* trigonal Ga$_{3}$As$_{2}$Sb in P3m1: PET-OMAD-S (machine-learned potential) volume per atom 24.6 Å³ per atom
* wurtzite aluminum phosphide in P6$_{3}$mc, (10-10) surface, 13.5 Å thick film: LAK theoretical smallest valence-to-conduction band gap at the same k-point 2.647 eV; vs observed: bulk AlP (zincblende, F-43m): smallest direct gap = 3.62 eV (300 K, excitonic gap, photoluminescence)
* cubic SnGe$_{3}$Se$_{4}$ in Pm-3m: DFT (LDA) maximum phonon frequency at Γ (simulation cell) 148.3 cm^-1
* monoclinic PdNb$_{2}$S$_{3}$Se$_{3}$ in Cm, nanosheet, 1-layer: rev-vdW-DF2 (remark: doubtful) workfunction 5.61 eV
* Li2Fe2PAs in P4mm, neutral Fe-on-As antisite, 24-atom cell, from the pure elements: DFT-PBEsol E$_{f}$ 3.54 eV
* cubic nickel disilicide in Fm-3m, (111) surface, 15.6 Å thick film: DFT-PBEsol workfunction 4.62 eV; vs observed: NiSi2 (Fm-3m): work function = 5.03 eV
* monoclinic Cd$_{3}$Hg$_{3}$STe$_{5}$ in Cm, substitutional Au on the Hg site (AuHg) (site 1 of 3), site fraction 1/9: DFT-PBEsol length of lattice vector a 16.77 Å, unit-cell edge length b 4.477 Å, length of lattice vector c 10.75 Å, average distance from the impurity site to the 4 nearest atoms 2.652 Å, change in cell volume per atom -1.072 %
* TaNbN in P3m1: SevenNet-0 (machine-learned potential) G$_{VRH}$ 78.75 GPa, isotropic Young's modulus in the Voigt–Reuss–Hill (VRH) scheme 214.3 GPa, single-crystal elastic constant C11 360.0 GPa, single-crystal elastic constant C12 189.5 GPa, single-crystal elastic constant C13 197.9 GPa, single-crystal elastic constant C33 432.4 GPa
* monoclinic In$_{3}$GaAs$_{2}$Sb$_{2}$ in Cm, (010) surface, 8.8 Å thick film: optB88-vdW (remark: doubtful: it includes the strain energy of another functional's geometry) γ$_{surf}$ 0.53 J/m²
* monoclinic Ge$_{5}$Si$_{7}$ in Cm, neutral vacant Ge site (VGe) (site 2 of 5), 24-atom simulation cell: DFT-PBE mean radial displacement of the defect's first coordination shell (positive outward) -0.053 Å, maximum host-atom displacement 0.412 Å
* silicon, (110) surface, 3.8 Å layer with hydrogen surface passivation: HSE06@PBE theoretical smallest valence-to-conduction band gap at the same k-point 2.869 eV; vs observed: bulk Si (diamond, Fd-3m): smallest direct gap = 3.4 eV (approximate)
* tetragonal LuNaSSe in I4$_{1}$md: DFT (r2SCAN) ΔH$_{f}$ -1.97 eV per atom